Calculated properties

According to r²SCAN, tetragonal Al3BP4 (P-4m2) has a density of 2.457 g/cm³, a mean distance to the nearest neighbour of 2.254 Å, a lattice constant a of 3.676 Å, a lattice constant c of 10.78 Å and a mean distance from the Al site to its 4 nearest neighbours of 2.335 Å.

According to GGA-PBEsol, tetragonal ScY2AgC (P4/mmm) has an elastic constant C33 of 192.3 GPa, an elastic constant C44 of 45.17 GPa, a Poisson's ratio (Hill average) of 0.266, a longitudinal speed of sound in a polycrystal of 5.266 km/s, a transverse speed of sound in a polycrystal of 2.973 km/s and an elastic Debye temperature of 357.0 K.

According to PET-OMat-S (machine-learned potential), rhombohedral CuBaGe2 (R-3m) has an elastic constant C44 of 38.92 GPa, a Poisson's ratio (Hill average) of 0.270, a longitudinal speed of sound in a polycrystal of 3.663 km/s, a transverse speed of sound in a polycrystal of 2.056 km/s and an elastic Debye temperature of 237.6 K.

According to r²SCAN, Ni2GeO4 (Fd-3m) (at 12 GPa) has a net moment of 0.57 μB/atom.

At the GGA-PBEsol level, SnPb3S3Se (R3m) (remark: without LO-TO splitting) shows a top optical phonon of 228 cm-1.

At the HISS level, Mg3HgS2SeTe (Cm) (remark: doubtful) shows a hole mass (harmonic mean over directions) of 0.636 m_e.

According to AM05, tetragonal InCuSiTe4 (I-4) (remark: doubtful) has a mean electron mass of 0.45 m_e.

According to GGA-PBEsol, rhombohedral ordered GaSb0.5As0.5 (R3m) (4 + 4 superlattice) has a mean lattice thermal conductivity at 300 K of 15.09 W/(m K), a lattice thermal conductivity across the c axis at 300 K of 16.67 W/(m K), a lattice thermal conductivity along the c axis at 300 K of 11.95 W/(m K) and a mean lattice thermal conductivity at 300 K with a single isotope of each element of 15.35 W/(m K).

According to HSE06, tetragonal Zn4MgSSe4 (I-4m2) (-2% uniaxial strain along [001]) (remark: without LO-TO splitting) has a top optical phonon of 343 cm-1.

At the AM05 level, W2Se3Te (Imm2) (remark: doubtful: it includes the strain energy of another functional's geometry) shows an energy of formation of -0.44 eV/atom.

According to GGA-PBEsol, tetragonal AuTiZr2 (P4/mmm) (remark: without LO-TO splitting) has a top optical phonon of 244 cm-1.

According to r2SCAN+SOC, rhombohedral Zn3BaSi (R3m) (on the lattice of BaAu3Si) (remark: doubtful) has a density of states within about 0.2 eV of the Fermi level of 0.533 states/eV per atom.

According to HSE06+D3(BJ), monoclinic ordered Zr0.5Ti0.5Se2 (P2/m) (+3% biaxial strain in the (100) plane) (remark: doubtful) has a calculated band gap of 0.25 eV.

According to vdW-DF-cx, rhombohedral Bi2Au3KRb2 (R-3m) has a mean electron mass of 0.21 m_e.

At the MACE-MPA-0 (machine-learned potential) level, tetragonal Ga2Cd2Sr (I4/mmm) shows an energy of formation of -0.35 eV/atom.

According to r²SCAN, Pd4AuSn (C2/m) (-0.75% uniaxial strain along [001]) has a volume of 16.1 Å³/atom.